Computed values

Crystal & Space group & System & Theory & Remark & Result \\
\hline
MgY6Ru5 & C2/m & Pd-for-Ru substitution (site 3 of 3), 1 in 10 & HSE & doubtful: it includes the strain energy of another functional's geometry & substitutional energy -1.33 eV \\
BaSbAs (11-20) surface & P3m1 & 12.0 Å film & GGA-PBEsol & - & electron work function 3.28 eV \\
KHoS2 & R-3m & - & GGA-PBEsol & not the ground state & largest on-site spin moment 3.821 Bohr magnetons \\
HfAg3S4 & P-43m & neutral S vacancy, 32-atom cell, from the pure elements & AM05 & doubtful: it includes the strain energy of another functional's geometry & formation energy 1.55 eV \\
PtBi2Se & R-3m & - & optB86b-vdW & - & N(E) within ~0.2 eV of EF 0.511 states/eV per atom; average band velocity magnitude at EF 9.024 10⁵ m/s \\
CaZn2TeO6 & R3 & - & HSE & - & calculated energy band gap 3.95 eV \\
WTa2Ru5 & Fmm2 & - & PET-OMat-S (machine-learned potential) & - & bulk modulus 261 GPa \\
SrHF & P4/nmm & Br substituting for F, 1 in 8 & vdW-DF3-opt2 & - & calculated largest energy gap near the Fermi level 2.644 eV; calculated E_LUMO − E_HOMO 2.644 eV \\